DFT results

formula, symmetry, method, plasma energy ħω_p [eV], rms band velocity at the Fermi level [×10⁵ m/s], product of resistivity and mean free path [×10⁻¹⁶ Ω m²], minimum plasma frequency [eV], largest principal plasma frequency [eV], resistivity–mean free path product along the best axis [×10⁻¹⁶ Ω m²]
Ca₆Au₂NS, "P2₁/c, monoclinic", r²SCAN+rVV10, 2.06, 2.50, 31.0, 1.78, 2.42, 24.2
La2NiPt6B, R-3m, DFT-r2SCAN, 3.08, 4.26, 24.5, 2.69, 3.25, 23.4
Y4Ni3RuSi4, P-4m2, DFT-r2SCAN, 2.85, 2.91, 18.7, 1.93, 3.22, 14.7
Th₂Zn₂In, "Cmmm, orthorhombic", DFT-r2SCAN, 2.79, 3.25, 22.8, 2.61, 3.09, 17.7
Cu3Rh3Se8, R-3m, DFT-r2SCAN, 2.20, 2.10, 23.3, 1.85, 2.36, 20.4
TaCo₃In₂, "P4/mmm, tetragonal", DFT-r2SCAN, 2.97, 3.94, 23.8, 1.32, 3.51, 17.1
NbPd4Au, C2/m, DFT-r2SCAN, 3.68, 3.25, 13.1, 3.38, 4.19, 10.2
La2YbNiPt2Pb3, Amm2, DFT-r2SCAN, 2.19, 2.23, 28.9, 1.53, 3.06, 16.0
Mg8Pd2Al, C2/m, DFT-r2SCAN, 5.23, 7.99, 15.3, 4.87, 5.76, 13.2
Y₂Cu₃ZnGa₄, "P-4m2, tetragonal", DFT-r2SCAN, 5.72, 7.67, 12.0, 5.32, 5.91, 11.0
YGa₂Al, "P4/mmm, tetragonal", DFT-r2SCAN, 6.47, 8.79, 11.3, 6.34, 6.74, 11.0
VCo2Rh, P4/mmm, DFT-r2SCAN, 4.36, 3.91, 11.4, 4.12, 4.79, 8.75
Co3Ni, Pmmn, DFT-r2SCAN, 6.23, 5.48, 9.16, 6.14, 6.33, 7.78
Y₃Si₂, "Immm, orthorhombic", DFT-r2SCAN, 2.40, 2.95, 27.8, 1.84, 2.77, 23.6
SrIn₂Al₂, "I4/mmm, tetragonal", DFT-r2SCAN, 4.44, 8.83, 23.6, 2.41, 5.17, 18.0
Ca8Bi5S, I-4, r²SCAN+rVV10, 1.62, 2.55, 52.4, 1.61, 1.62, 51.5
LaZr3, P4/mmm, DFT-r2SCAN, 4.59, 4.06, 10.1, 4.13, 4.80, 8.71
CuAg₂Zn₃, "C2/m, monoclinic", DFT-r2SCAN, 8.32, 12.3, 9.05, 8.08, 8.66, 8.85
HfNi11P, C2/m, DFT-r2SCAN, 3.15, 2.04, 12.7, 2.69, 3.47, 10.2
HfFeAl, Amm2, DFT-r2SCAN, 1.83, 1.89, 29.8, 1.18, 2.33, 19.6
TiCoPt₂, "I4/mmm, tetragonal", DFT-r2SCAN, 4.62, 5.16, 13.1, 4.12, 5.48, 8.92
La2Pd5Au12, R-3m, DFT-r2SCAN, 4.08, 5.95, 18.6, 3.79, 4.62, 15.3
Ba₂Cu₃O₆, "Fmmm, orthorhombic", DFT-r2SCAN, 0.65, 0.65, 82.3, 0.52, 0.84, 57.2
Ca₃Rh₂Ge₇, "Cmmm, orthorhombic", DFT-r2SCAN, 4.32, 5.99, 16.7, 2.45, 5.01, 12.1
FeRuRh2, P4/mmm, DFT-r2SCAN, 5.02, 4.27, 9.19, 2.58, 5.86, 6.99
Ru₂RhPt, "P4mm, tetragonal", DFT-r2SCAN, 8.07, 5.72, 4.69, 6.79, 8.65, 4.02
LaMg₂Ga₂, "I4/mmm, tetragonal", DFT-r2SCAN, 3.74, 6.20, 23.4, 3.15, 4.01, 22.3
Sc4Ir3Pt, R-3m, DFT-r2SCAN, 5.41, 5.97, 11.0, 5.39, 5.42, 11.0
Mg3Pd2PtIn3, P-62m, DFT-r2SCAN, 5.01, 7.62, 16.3, 4.97, 5.03, 15.1
Eu₃OsO₇, "Cmcm, orthorhombic", DFT-r2SCAN, 0.57, 0.48, 95.5, 0.22, 0.88, 46.5
Sr₂MgIr₃As₄, "P-4m2, tetragonal", DFT-r2SCAN, 4.06, 5.08, 16.4, 2.90, 4.53, 13.1
BaSr₂Ag₂, "P2₁/m, monoclinic", DFT-r2SCAN, 2.66, 3.83, 28.9, 2.35, 3.00, 23.1